K4Y3USe8 [R-3m]
functional: r²SCAN+rVV10
total magnetic moment per atom: 0.19 μ_B/atom

K2Hg3IrO6 [C2/m]
functional: r2SCAN
total magnetic moment per atom: 0.00 μ_B/atom

Cs2LaNpS4 [P-3m1]
functional: r²SCAN+rVV10
total magnetic moment per atom: 0.50 μ_B/atom

SrAlF6 [Fm-3m]
functional: r2SCAN
total magnetic moment per atom: 0.12 μ_B/atom